Simulation summary

Compound; Space group; Case; Method; Remark; Surface energy σ [J m⁻²]
orthorhombic ordered W0.5Mo0.5Si2(010) surface; #65; 11.8 Å thick layer; DFT (PBEsol); doubtful: it includes the strain energy of another functional's geometry; 2.72
In4AlP3As2; R3m; (11-20) surface, 8.2 Å film; DFT (PBE); doubtful: it includes the strain energy of another functional's geometry; 0.53